Calculated properties

| formula | space group | case | functional | remark | result | measured |
|---|---|---|---|---|---|---|
| hcp Sc | P63/mmc | - | rVV10 | - | DOS within ~0.2 eV of E_F 2.038 states/eV per atom; average v_F 2.290 10⁵ m/s | - |
| fcc Fe | - | - | PBE | not the ground state | DOS within ~0.2 eV of E_F 1.479 states/eV per atom; average v_F 3.750 10⁵ m/s; spin polarisation in the vicinity of the Fermi level 15.54 %; Hill-averaged shear modulus G_H 138.7 GPa; Hill-averaged Young's modulus 340.9 GPa; elastic constant C11 333.8 GPa | Young's modulus = 120 GPa (austenite (fcc), 1185 K, dynamic technique), C11 = 154 GPa (fcc, 1428 K); Fe (Im-3m): shear modulus = 82 GPa (polycrystal, electrolytic) |
| TaZrS4 | P-6m2 | on the lattice of TaMoS4 | LDA | - | DOS within ~0.2 eV of E_F 0.438 states/eV per atom | - |
| NiCu₅ | P4/mmm | +1% [100] uniaxial strain | PBEsol | - | DOS within ~0.2 eV of E_F 0.466 states/eV per atom; E(ε) − E(0) 0.550 meV atom⁻¹; longitudinal stress in uniaxial tension (+) or compression (−) 1.511 GPa | - |
| Ni₂SiAl | P4/mmm | - | PBE | - | DOS within ~0.2 eV of E_F 0.274 states/eV per atom; average v_F 7.773 10⁵ m/s | - |
| TiHfCN | P4/mmm | ε_biax = -2.4% in the (100) plane, all other strains zero | PBE | - | DOS within ~0.2 eV of E_F 0.294 states/eV per atom; average v_F 6.706 10⁵ m/s; E(ε) − E(0) 27.96 meV atom⁻¹; average in-plane normal stress (+ tensile, − compressive) -17.35 GPa | - |
| CsCl-type OsSi | - | - | optB88-vdW | doubtful | DOS within ~0.2 eV of E_F 0.150 states/eV per atom | - |
| NbSiC2 | P3m1 | - | PBE | - | DOS within ~0.2 eV of E_F 0.233 states/eV per atom | - |